Computed values

formula; space group; theory; remark; energy of mixing ΔE_mix (reference states: Nb5Pt and Ta5Pt, both in space group Cmmm) [meV/atom]
Nb3PtTa2; Cmmm, no. 65; DFT (r2SCAN); doubtful: the cell and its end members may not have kept one structure; 18.27